DFT results

Vacancy-mediated migration of Fe in TiN (Fm-3m, cubic) (on Ti's site, paired with a vacancy of Ti, rich limits set by the pure elements or spontaneous vacancies, ignoring other compounds) was studied in RPBE on r²SCAN geometries (remark: the same calculation in r2SCAN missed its lab check; diffusion in real samples may be far faster), where its activation energy of diffusion with equilibrium vacancies, Ti-rich equals 4.50 eV and its activation energy of diffusion with equilibrium vacancies, N-rich equals 2.74 eV.
the gas-phase reaction WH2Cp2 → WH2Cp + Cp was studied in rev-vdW-DF2//PBE0-D3(BJ) (remark: not checked against measurements; a ground state's spin is unsure), where its enthalpy of reaction at 298 K equals 543.5 kJ mol⁻¹.
Within r²SCAN, an O atom (neighbours Zn at 2.05 Å (which has 4 O), In at 2.15 Å (6 O), In at 2.21 Å (5 O), In at 2.27 Å (6 O); 2.4 Å from the defect) at an O vacancy (charge +2; the missing O was bonded to 4 In; nearest metals In at 2.2 Å, In at 2.4 Å, In at 2.4 Å, In at 2.4 Å and Zn at 3.6 Å) in amorphous indium gallium zinc oxide with an atomic ratio of In:Ga:Zn = 5:1:3 (remark: such values missed their lab check; a learned potential made the glass) is found to have a NQCC C_Q for ¹⁷O of 2.57 MHz and an asymmetry parameter of the nuclear quadrupole interaction of 0.38.
A recoiling N atom in AlN (P63mc) (wurtzite structure, bonded to 4 Al, 192-atom cell at 0 K, kicked along [-0.37 1 -0.63 0.32], 20° from pointing at a bonded neighbour, on a line that passes 0.7 Å from the Al atom 1.8 Å ahead, one trajectory after a recoil of 39.1 eV) was studied in PBEsol on r²SCAN geometries (remark: not checked against measurements), where its stored defect energy after relaxation equals 8.65 eV.
The reaction GeH2* → GeH* + H* (decomposition of an adsorbed fragment; the group's H moves to a surface Ge atom that is bonded to its site) bridging neighbouring atoms of two dimers in one row (Ge and Ge) on otherwise adsorbate-free Si(001)-(2×1) capped by one monolayer of Ge (2.36 nm² cell) was studied in HSE06-D3(BJ)//r²SCAN+rVV10 (remark: r2SCAN+rVV10 missed its lab check on barriers; a lower path may exist; the reference surface relaxed to a lower form), where its activation barrier equals 1.17 eV and its activation energy for the back reaction equals 1.14 eV.
Within ωB97M-V//ωB97X-D3(BJ), gaseous BOF2⁻ (anion of: difluorooxoboron) is found to have a spin multiplicity of the lowest electronic state of 1.
a single H2O inserted into amorphous In-Ga-Zn oxide (1:3:6 cation ratio) as an intact molecule or an OH pair (at a site beside a void where it rests at charge 0 as two hydroxyls, with O bonded to Zn at 1.96 Å, Zn at 2.01 Å, Zn at 2.08 Å, and O bonded to Zn at 1.96 Å, Zn at 1.97 Å, Fermi level at the conduction band minimum, against water vapour) was studied in r²SCAN (remark: a learned potential made the glass; not checked against measurements, and a related check on crystals missed; without dispersion; one site in one model), where its formation energy in charge state 0 equals -1.52 eV.
The ligand transfer F* + Si(CH3)4 → CH3* + SiF(CH3)3, which hands CH3 to a top Hf atom (originally bonded to 6 F) on HfF4(100) (1.52 nm² cell) was studied in r²SCAN+rVV10, where its interatomic C-Hf distance in the activated complex (bond made by the reaction) equals 2.29 Å, its interatomic Si-F distance in the activated complex (bond made by the reaction) equals 2.06 Å, its silicon-carbon distance in the transition-state geometry, for the bond that breaks equals 2.57 Å, its fluorine-hafnium distance in the transition-state geometry, for the bond that breaks equals 1.98 Å and its minimum possible magnitude of the TS imaginary frequency equals 189 cm-1.